Computed values

[optB88-vdW] CuScAsCl in R3m, sheet, 2 layers: density of states within about 0.2 eV of the Fermi level = 0.958 states/eV per atom
[PBEsol] ordered SnSe0.5Te0.5(11-20) in R-3m, #166, 4.3 Å film: ionization potential = 4.7 eV